{"formula": "ordered Hf0.25Zr0.75S1.5Se0.5", "sg": "P2/m", "xc": "HSE06+D3(BJ)", "E_f [eV/atom]": -1.78}